Computed values

According to r²SCAN0, Mg2Zn2S3Te [P3m1] (at 6 GPa) has a calculated VBM–CBM gap of 2.15 eV.
At the DFT (PBEsol) level, titanium trialuminide [Pm-3m] (under an applied pressure of 12 GPa) shows a N(E) within ~0.2 eV of EF of 0.543 states/eV per atom and an average vF of 5.449 10⁵ m/s.
At the Stillinger-Weber (force field) level, ordered ZnS0.25Te0.75 [P3m1] shows a polycrystalline shear modulus in the Voigt-Reuss-Hill approximation of 28.88 GPa, a VRH Young's modulus of 76.76 GPa, an elastic stiffness coefficient c11 of 127.2 GPa, an elastic stiffness coefficient c12 of 64.28 GPa, an elastic stiffness coefficient c13 of 47.80 GPa and an elastic stiffness coefficient c33 of 105.5 GPa.
According to r2SCAN meta-GGA, La3In2Ga [P-3m1] (+0.75% uniaxial strain along [11-20]) has a lattice parameter along the a axis of 5.501 Å, a c lattice constant of 6.761 Å, a density ρ of 6.674 g/cm3, a ⟨dNN⟩ of 3.337 Å, a minimum first-shell distance around Ga of 3.329 Å and a longest Ga bond length in the first coordination shell of 3.381 Å.
According to DFT (PBEsol), SnInHf [Cmcm] has a N(E) within ~0.2 eV of EF of 0.481 states/eV per atom, a polycrystalline shear modulus in the Voigt-Reuss-Hill approximation of 49.93 GPa, a VRH Young's modulus of 127.7 GPa, an isotropic Poisson ratio (VRH) of 0.278, a longitudinal sound speed in the polycrystalline material of 3.935 km/s and a polycrystalline shear wave velocity of 2.181 km/s.
At the N12 level, Ti2Zr3NbN6 [P-3m1] shows a mean atomic volume of 10.6 A^3/atom.
According to DFT (PBEsol), ordered Ga0.5Al0.5P0.5Sb0.5 [Pmm2] ((010) plane strained biaxially by +2%) has a strain energy of 7.888 meV/atom and an average in-plane stress (tensile positive) of 2.606 GPa.
According to r2SCAN meta-GGA, PdCu2Sn2 [P-6m2] has a calculated VBM–CBM gap of 0.00 eV.